{"formula": "Si-H cleavage by OH⁻(aq) in Si(OH)F2-H", "case": "3 additional explicit water molecules, 1 M etchant, associative mechanism", "xc": "r²SCAN-D4/SMD//B3LYP-D4", "remark": "this method missed its lab check", "Gibbs energy change ΔG for forming the prereaction complex from the separated reactants at 25 °C [kJ mol⁻¹]": -38.9, "Gibbs energy change at 25 °C on going from the separated reactants to transition state 1 (Si-O formation accompanied by 2 H transfers) [kJ mol⁻¹]": 10.3, "ΔG for forming the first intermediate, an adduct, from the separate reactants at 25 °C [kJ mol⁻¹]": -52.2, "ΔG of TS2 vs. separated reactants (Si–H cleavage, 25 °C) [kJ mol⁻¹]": 6.3, "ΔG(IM2) relative to isolated reactants (bond cleaved, new group on central atom, T = 25 °C) [kJ mol⁻¹]": -11.8, "ΔG(TS3, 2 H transfers) vs. separated reactants at 25 °C [kJ mol⁻¹]": -12.5}
{"formula": "Ge–Ge bond-breaking reaction of NH4⁺/HF2⁻ with Ge(GeH3)(OH)2-GeH3, a cluster model for germanium, in water", "case": "explicit solvation by 3 extra waters, 1 molar etchant in preassociated form, direct channel, not via an adduct", "xc": "ωB97M-V/SMD//B3LYP-D4", "remark": "this method missed its lab check", "Gibbs energy change ΔG for forming the prereaction complex from the separated reactants at 25 °C [kJ mol⁻¹]": 15.5, "Gibbs free energy of the first transition state (Ge-F bond formation and Ge-Ge bond cleavage) relative to the separated reactants at 25 °C [kJ mol⁻¹]": 125.0, "G(intermediate) − G(separated reactants) at 25 °C (bond broken, new group on the center) [kJ mol⁻¹]": 117.4, "ΔG(separated reactants → TS2) at 25 °C (H transfer) [kJ mol⁻¹]": 119.2, "ΔG(separated reactants → product complex) at 25 °C [kJ mol⁻¹]": 10.8}
{"formula": "the aqueous cleavage of the Si-Br bond of SiH2(SiH3)-Br (a cluster model of silicon after a halogen's etch) by OH⁻", "case": "3 further explicit waters, etchant at 1 mol/L, direct path with no adduct", "xc": "LC-ωPBE-D3(BJ)/SMD//B3LYP-D4", "remark": "this method missed its lab check", "Gibbs energy change ΔG for forming the prereaction complex from the separated reactants at 25 °C [kJ mol⁻¹]": 32.4, "ΔG(separated reactants → product complex) at 25 °C [kJ mol⁻¹]": -91.5}
{"formula": "aqueous cleavage of the Si-O bond of Si(OH)3-OAl(OH)3⁻ (a cluster model of a silicate of Al) by H3PO4", "case": "3 additional explicit water molecules, 1 M etchant, associative mechanism", "xc": "r²SCAN-D4/SMD//B3LYP-D4", "remark": "this method missed its lab check; includes the metal's uptake of water; the metal may hold too few waters; forms with a further bridge, which can be much lower, were left out", "Gibbs energy change ΔG for forming the prereaction complex from the separated reactants at 25 °C [kJ mol⁻¹]": -32.6, "G(TS1) − G(separated reactants) for Si–O formation at 25 °C [kJ mol⁻¹]": 43.0, "ΔG for forming the first intermediate, an adduct, from the separate reactants at 25 °C [kJ mol⁻¹]": 28.5, "ΔG(separated reactants → TS2) at 25 °C (H transfer) [kJ mol⁻¹]": 33.2, "relative free energy at 25 °C of the adduct formed as the second intermediate, with the sum of the isolated reactants set to zero [kJ mol⁻¹]": 30.4, "Gibbs free energy of TS3 (Si-O bond cleavage) relative to the separated reactants at 25 °C [kJ mol⁻¹]": 46.0}
{"formula": "aqueous cleavage of the Ga-O bond of [Ga(OH)3-OSi(OH)3]⁻ (a cluster model of a silicate of Ga) by HF with H3O⁺", "case": "3 additional explicit water molecules, 1 M preassociated etchant, incoming ligand binds to the metal first", "xc": "ωB97M-V/C-PCM//B3LYP-D4", "remark": "this method missed its lab check; includes the metal's uptake of water; the metal may hold too few waters; forms with a further bridge, which can be much lower, were left out", "Gibbs energy change ΔG for forming the prereaction complex from the separated reactants at 25 °C [kJ mol⁻¹]": -57.2, "G(TS1) − G(separated reactants) for Ga–F formation at 25 °C [kJ mol⁻¹]": -29.9, "Gibbs free energy at 25 °C of intermediate Int1 (after the metal binds a new ligand other than water, before bond cleavage) referenced to the infinitely separated reactants [kJ mol⁻¹]": -86.5, "ΔG(separated reactants → TS2) at 25 °C (H transfer) [kJ mol⁻¹]": -66.8, "Gibbs energy of the 2nd intermediate with respect to the infinitely separated reactants at 25 °C (bond retained, new group other than water coordinated to the metal) [kJ mol⁻¹]": -69.9, "Gibbs free energy of TS3 (Ga-O bond cleavage) relative to the separated reactants at 25 °C [kJ mol⁻¹]": -54.4}
{"formula": "oxidation of SiH2(OH)–GeH3 (SiGe model cluster) at the Si–Ge bond by CH3COOOH(aq)", "case": "with 3 extra water molecules treated explicitly, 1 mol L⁻¹ etchant, oxidation via a multistep mechanism", "xc": "r²SCAN-D4/SMD//B3LYP-D4", "remark": "this method missed its lab check", "Gibbs energy change ΔG for forming the prereaction complex from the separated reactants at 25 °C [kJ mol⁻¹]": 13.7, "Gibbs energy change at 25 °C on going from the separated reactants to transition state 1 (Si-O formation accompanied by 2 H transfers) [kJ mol⁻¹]": 57.3, "ΔG for forming the first intermediate, an adduct, from the separate reactants at 25 °C [kJ mol⁻¹]": 55.0, "relative free energy at 25 °C of the adduct formed as the second intermediate, with the sum of the isolated reactants set to zero [kJ mol⁻¹]": 30.5, "Gibbs energy of the third transition state relative to the separated reactants (Si-O forms, Ge-O forms, Si-Ge breaks and O-O breaks, 25 °C) [kJ/mol]": 39.3, "ΔG(separated reactants → product complex) at 25 °C [kJ mol⁻¹]": -436.2}
{"formula": "the aqueous cleavage of the B-N bond of B(OH)2-NHBH2 (a cluster model of boron nitride) by acid hydrolysis with H3O⁺", "case": "3 further explicit waters, etchant at 1 mol/L, associative path", "xc": "DLPNO-CCSD(T)/CBS//B3LYP-D4 plus ωB97M-V/SMD solvation", "remark": "this method missed its lab check; probably too high, as the hydronium must stay beside the bond", "Gibbs energy change ΔG for forming the prereaction complex from the separated reactants at 25 °C [kJ mol⁻¹]": 34.5, "G(TS1) − G(separated reactants) for B–O formation at 25 °C [kJ mol⁻¹]": 72.2, "ΔG for forming the first intermediate, an adduct, from the separate reactants at 25 °C [kJ mol⁻¹]": 71.4, "ΔG(separated reactants → TS2) at 25 °C (H transfer) [kJ mol⁻¹]": 106.5, "relative free energy at 25 °C of the adduct formed as the second intermediate, with the sum of the isolated reactants set to zero [kJ mol⁻¹]": 72.8, "ΔG(separated reactants → product complex) at 25 °C [kJ mol⁻¹]": 7.9}
{"formula": "aqueous Ga(OH)2(H2O)-AsH2 + HCl reaction (Ga–As cleavage, GaAs cluster model)", "case": "explicit solvation by 3 extra waters, 1 molar etchant in preassociated form, direct channel, not via an adduct", "xc": "ωB97M-V/C-PCM//B3LYP-D4", "remark": "this method missed its lab check; includes the metal's uptake of water; the metal may hold too few waters", "Gibbs energy change ΔG for forming the prereaction complex from the separated reactants at 25 °C [kJ mol⁻¹]": -33.0, "Gibbs free energy change from the isolated reactants to the first transition state, which involves hydrogen transfer, at 25 °C [kJ mol⁻¹]": 35.5, "relative Gibbs free energy of the intermediate at 25 °C (bond not yet cleaved, nothing new on the metal centre apart from water, separated reactants = 0) [kJ mol⁻¹]": 20.5, "Gibbs energy of the second transition state relative to the separated reactants (Ga-Cl forms and Ga-As breaks, 25 °C) [kJ/mol]": 14.3, "ΔG(separated reactants → product complex) at 25 °C [kJ mol⁻¹]": -44.7}